Relaxed structures from a DFT study of the gas-phase protolysis MoHCl3 + H2 → MoH2Cl2 + HCl

They can include metastable forms and fragments. Learned potentials proposed many of the starting structures.

The products' complex (3 Cl, 3 H and 1 Mo atoms, triplet), relaxed in ωB97X-D3(BJ):
7
pbc="F F F"
Mo 0.394 -0.445 -0.283
Cl -0.963 1.8 0.168
Cl -0.584 -1.026 1.691
Cl 1.657 -2.142 -1.007
H 1.578 0.732 -0.231
H -1.474 1.386 1.277
H -0.608 -0.305 -1.613
